hexagonal NSiTi2 [P63/mmc, hexagonal] was studied in r²SCAN, where its magnetic moment equals 0.00 μB/atom.
Within r2SCAN+rVV10, the monoclinic Ba3Ge2S7(1 0 0) surface [P21/c, monoclinic] is found to have a surface energy of 0.49 J/m2.
the triclinic Hf11N12(0 0 1) surface [P-1, triclinic] was studied in PBEsol, where its surface energy equals 1.49 J/m2.
The (112) surface of Sr2FeIrO6 [P-1] was studied in r²SCAN, where its work function equals 5.04 eV.
orthorhombic BeFe5 [Cmmm, orthorhombic] was studied in r²SCAN, where its density equals 7.21 g/cm³, its energy above competing phases equals 44 meV/atom, its cohesive energy equals 4.53 eV/atom and its states at Fermi level equals 0.39 per eV per atom.
Li5Ni3Mn2O10 [P-1] was studied in r2SCAN+U, where its volume equals 8.6 Å³/atom.
Within HSE06, rhombohedral ordered MgSe0.75S0.25 [R3m, rhombohedral] is found to have a theoretical band gap of 3.71 eV.
Within r²SCAN, tetragonal CuIn8Y2 [P4/mmm, tetragonal] is found to have a formation energy of -0.39 eV/atom.
Rb4SeS [P4/mmm] was studied in r2SCAN+rVV10, where its theoretical band gap equals 2.18 eV.
the tetragonal MgNaSb(0 0 1) surface [P4/nmm, tetragonal] was studied in r²SCAN, where its surface energy equals 0.25 J/m2.
Within r²SCAN, tetragonal Pt5SiY [P4/mmm, tetragonal] is found to have a density of 15.74 g/cm³, an energy above competing phases of -24 meV/atom, a cohesive energy of 6.29 eV/atom and a states at Fermi level of 0.22 per eV per atom.
MnFe2Ga3 [Cmmm] was studied in r²SCAN, where its shear modulus equals 66 GPa and its Young's modulus equals 169 GPa.
Within r²SCAN, monoclinic vanadium sesquioxide (species: H2 O2) is found to have an energy given off on taking up H2 of 0.00 eV per molecule, a mass that the first step takes up as H2 of 0.00 %, an energy given off on taking up O2 of 5.92 eV per molecule and a mass that the first step takes up as O2 of 3.6 %.
Within band alignment in G0W0 (on r2SCAN's bands), the (0001) surface of tetradymite (Bi2Te2S) [R-3m] is found to have an ionisation energy by G0W0 of 5.66 eV and an electron affinity by G0W0 at the most stable face of 4.93 eV.
the trigonal LaO6Rb3Sb2(0001) surface [P-3m1, trigonal] was studied in r²SCAN, where its ionization potential equals 3.74 eV.
Within r2SCAN+rVV10, orthorhombic La2NSb [Cmce, orthorhombic] is found to have a formation energy of -1.61 eV/atom.
Within r²SCAN, trigonal Fe8VZr3 [P3m1, trigonal] is found to have a shear modulus of 76 GPa and a Young's modulus of 193 GPa.
Ba7CaW8O32 [I-4] was studied in B3LYP, where its density equals 6.05 g/cm³ and its energy above competing phases equals 11 meV/atom.
Within r²SCAN, TlSr2YCu2O7 [P4/mmm] is found to have a density of 6.82 g/cm³, an energy above competing phases of -4 meV/atom and a cohesive energy of 4.99 eV/atom.
Within r2SCAN+rVV10, the orthorhombic Bi3LaTi(0 1 0) surface [Pbcm, orthorhombic] is found to have a surface energy of 0.77 J/m2.
monoclinic Bi2O10Se3 [C2/c, monoclinic] was studied in G0W0 with spin-orbit coupling, where its theoretical band gap equals 5.28 eV.
Within r2SCAN+rVV10, hexagonal Ca5Sb3 [P63/mcm, hexagonal] is found to have a density of 3.85 g/cm³, an energy above competing phases of 9 meV/atom, a cohesive energy of 3.62 eV/atom and a states at Fermi level of 0.09 per eV per atom.
monoclinic OSc5 [C2/c, monoclinic] was studied in r²SCAN, where its formation energy equals -0.98 eV/atom.
Within r²SCAN, the orthorhombic FeIrZr(0 0 1) surface [Imma, orthorhombic] is found to have a work function of 3.74 eV.
A dilute Ga impurity in orthorhombic C3TaTi2 [Pnma, orthorhombic] was studied in r²SCAN, where its heat of solution of Ga equals 2.86 eV, its heat of solution of Ga at saturation equals 3.08 eV and its change of volume by one atom of Ga equals 10.8 Å³.
Within a hydrogen-like model (on r2SCAN+rVV10's band mass), a Si-for-Bi substitution (SiBi) in rhombohedral ordered Bi2Te1.5S1.5 [R3m, rhombohedral] (remark: a hydrogen-like estimate) is found to have a defect's donor level by HSE06, below the conduction-band bottom of 0.00 eV and a defect's deepest level by HSE06, from the nearer band edge of 0.00 eV.
Within r2SCAN+rVV10, the tetragonal CuN2Sr2(1 1 0) surface [I4/mmm, tetragonal] is found to have a work function of 2.98 eV.
Within r2SCAN0, cubic Ba8O24TiZr7 [Pm-3m, cubic] is found to have a magnetic moment of 0.00 μB/atom.
Within r2SCAN+rVV10, the tetragonal AgAsGa2Se2(0 0 1) surface [I-4m2, tetragonal] is found to have an ionization potential of 4.99 eV.
tetragonal Cl4Rb2Se [P4/mmm, tetragonal] was studied in DD-r2SCANH with spin-orbit coupling, where its excess of the least direct gap over the band gap by DD-r2SCANH equals 0.02 eV.
akimotoite (magnesium metasilicate) was studied in r²SCAN, where its formation energy equals -2.96 eV/atom. In the lab, MgSiO3 (R-3) shows a formation enthalpy of -1486.6 kJ/mol (ilmenite, 298.15 K).
triclinic Cs2Mo4O13 (cesium tetramolybdate) [P-1, triclinic] was studied in r2SCAN+rVV10, where its formation energy equals -2.22 eV/atom.